## B2 PtAl (Pm-3m)
v2-sregTM results
near-Fermi-level density of states (DOS, window half-width ≈ 0.4 eV): 0.343 states/eV per atom

## YLuNb2O8 (yttrium lutetium niobium oxide) (C2, no. 5), superlattice period 1 + 1
MGGAC results
hole effective mass (harmonic mean over directions): 1.795 mₑ

## Ni-Pt-Zn compound NiPtZn6 (P4/nmm, no. 129), superlattice period 2 + 2
optB88-vdW results
ΔHf: -0.4 eV per atom

## CrSCl, 2D sheet, parallel bilayer, Cl-on-Cr stacking
r2SCAN+rVV10 results
highest spin magnetic moment among all atomic sites: 2.919 μB
interlayer binding energy of the bilayer: 0.234 J m-2